DFT results

Crystal & Space group & Functional & Lightness (L*) & a* value & b* coordinate in CIELAB colour space & Chroma C* \\
\hline
orthorhombic YNi$_2$Ga$_5$ & Immm, #71 & r²SCAN & 80 & -1 & 2 & 3 \\
orthorhombic BaSbAs & Amm2, #38 & r2SCAN+rVV10 & 74 & 0.00 & 9 & 9 \\